Task: estimate the MS1 result for CaMgSe2 (Amm2) (remark: doubtful: the cell and its end members may not have kept one structure).
Answer: ΔE_mix vs. P63mc MgSe and P63mc CaSe 58.34 meV per atom

Task: estimate the optPBE-vdW result for the (110) facet of Nb₃MoRu (Cmcm, no. 63) (8.7 Å film).
Answer: N(E) within ~0.2 eV of E_F 0.837 states/eV per atom

Task: estimate the HSE06 result for Ru substituting for Bi (RuBi) in SrBi₂O₆ (P3̄1m, no. 162) (12.5% Ru).
Answer: length of lattice vector a 5.497 Å, cell length c 5.388 Å, average distance from the dopant site to its 6 nearest neighbors 1.943 Å and volumetric strain based on volume per atom -1.669 %

Q: What does SevenNet-l3i5 (machine-learned potential) give for Cl substituting for O (site 3 of 4) in Mg3Zn4O7 (C2) (1 in 14)?
A: The energy of substitution is 2.1 eV.

Task: estimate the WC result for the (100) facet of Zr₂TaGe₂ (P4/mbm, no. 127) (10.4 Å film).
Answer: WF 3.8 eV

Q: What does PET-MAD-S 1.6 (machine-learned potential) give for La₂Os₄GaCu₃C₂ (I4mm, no. 107)?
A: The volume is 16 Å^3/atom.

Q: What does HSE06 give for the (0001) surface of MgAg4Al2 (R-3m) (13.9 Å film)?
A: The N(E) within ~0.2 eV of E_F is 0.235 states/eV per atom.

Task: estimate the optPBE-vdW result for Hf substituting for La (HfLa) in LaZnSbS (R3̄m, no. 166) (1 in 8).
Answer: theoretical highest occupied to lowest unoccupied eigenvalue gap 0.000 eV